- m-hafnium oxide, Ti dopant on a Hf site complexed with a Si dopant on a Hf site (TiHf–SiHf), charge +1, spin 1/2, about C1 symmetry, nucleus: O with 1 Si at 1.77 Å and 2 Hf at 2.35 to 2.50 Å, with the most spin: PBEsol on HSE06 geometries (remark: a lower, rearranged state exists) ¹⁷O Fermi contact term -39.6 MHz, axial component of the ¹⁷O hyperfine tensor, (A∥ − A_iso)/2 -67.5 MHz, eQV_zz/h at the ¹⁷O nucleus 6.76 MHz, spin density integrated over the atom's Voronoi cell 0.433 electrons
- alpha-alumina in No. 167, O vacancy complexed with a La dopant on an Al site (VO–LaAl), charge -1, spin 1/2, about C1 symmetry, nucleus: O with 4 Al at 1.85 to 2.08 Å, 2.95 Å from the atom with the most spin: DD-PBE0 on HSE06 geometries ¹⁷O Fermi contact term -31.9 MHz, axial component of the ¹⁷O hyperfine tensor, (A∥ − A_iso)/2 -3.89 MHz, eQV_zz/h at the ¹⁷O nucleus 2.05 MHz, spin density integrated over the atom's Voronoi cell 0.035 electrons
- rock salt magnesium oxide, Ti dopant on a Mg site complexed with a Ga dopant on a Mg site (TiMg–GaMg), charge 0, spin 1/2, about C2v symmetry, nucleus: O with 5 Mg at 2.10 to 2.14 Å and 1 Ti at 2.11 Å, 2.11 Å from the atom with the most spin, mean of 2 alike: r2SCAN on HSE06 geometries (remark: this charge is never the stable one; in a test radical the isotropic part was over 25% off the all-electron value) ¹⁷O Fermi contact term -5.68 MHz, axial component of the ¹⁷O hyperfine tensor, (A∥ − A_iso)/2 -4.43 MHz
- rutile titanium dioxide, Fe dopant on a Ti site (FeTi), charge -1, spin 5/2, about D2h symmetry, nucleus: O with 3 Ti at 1.95 to 1.98 Å, 4.52 Å from the atom with the most spin, mean of 2 alike: DD-PBE0 on HSE06 geometries ¹⁷O Fermi contact term -0.26 MHz, axial component of the ¹⁷O hyperfine tensor, (A∥ − A_iso)/2 -0.18 MHz, eQV_zz/h at the ¹⁷O nucleus 1.40 MHz, spin density integrated over the atom's Voronoi cell 0.003 electrons
- bixbyite yttrium oxide, Zn dopant on an Y site (ZnY), charge +1, spin 1, on the Y site with 6 O at a mean 2.28 Å, about C2 symmetry, nucleus: O with 3 Y at 2.26 to 2.36 Å, with the most spin, mean of 2 alike: PBEsol on HSE06 geometries (remark: a lower, rearranged state exists) ¹⁷O Fermi contact term -10.5 MHz, axial component of the ¹⁷O hyperfine tensor, (A∥ − A_iso)/2 -42.5 MHz, eQV_zz/h at the ¹⁷O nucleus -9.94 MHz, spin density integrated over the atom's Voronoi cell 0.585 electrons
- beta-gallium oxide, Ag dopant on a Ga site (AgGa), charge 0, spin 1, on the Ga site with 6 O at a mean 2.00 Å, about Cs symmetry, nucleus: O with 3 Ga at 1.87 to 2.08 Å and 1 Ag at 2.12 Å, 2.12 Å from the atom with the most spin: HSE06 ¹⁷O Fermi contact term -31.2 MHz, axial component of the ¹⁷O hyperfine tensor, (A∥ − A_iso)/2 -16.3 MHz, eQV_zz/h at the ¹⁷O nucleus 2.06 MHz, asymmetry parameter η 0.74, spin density integrated over the atom's Voronoi cell 0.185 electrons, s-projected spin magnetization within the atom's PAW sphere 0.009 electrons
- wurtzite zinc oxide in No. 186, O vacancy complexed with a Na dopant on a Zn site (VO–NaZn), charge 0, spin 1/2, about Cs symmetry, nucleus: O with 4 Zn at 1.94 to 2.00 Å, 1.94 Å from the atom with the most spin, mean of 2 alike: HSE06 (remark: this charge is never the stable one) ¹⁷O Fermi contact term -17.8 MHz, axial component of the ¹⁷O hyperfine tensor, (A∥ − A_iso)/2 -3.48 MHz, eQV_zz/h at the ¹⁷O nucleus -0.98 MHz, asymmetry parameter η 0.30, spin density integrated over the atom's Voronoi cell 0.023 electrons, s-projected spin magnetization within the atom's PAW sphere 0.002 electrons
- alpha-quartz silica, Na interstitial complexed with a Mg dopant on a Si site (Na_i–Mg_Si), charge 0, spin 1/2, about C1 symmetry, nucleus: O with 2 Si at 1.62 Å, 2.6 Å from the atom with the most spin: DD-PBE0 on HSE06 geometries ¹⁷O Fermi contact term -9.50 MHz, axial component of the ¹⁷O hyperfine tensor, (A∥ − A_iso)/2 -4.94 MHz, eQV_zz/h at the ¹⁷O nucleus -5.43 MHz, spin density integrated over the atom's Voronoi cell 0.025 electrons